Calculated properties

With rVV10, we obtain for CH3F2NOS (P-1) (at 2 GPa) a theoretical Eg^dir of 4.549 eV.

With HSE06+D3, we obtain for C7H5NO5 (P-1) (+1.6% biaxial strain in the (100) plane, other dimensions held) a theoretical Eg^dir of 3.712 eV, a direction-averaged hole mass mh (harmonic mean) of 3.467 m0, a strain energy Es of 0.019 meV per atom and an average in-plane stress (σxx + σyy)/2 (tensile > 0) of 0.546 GPa.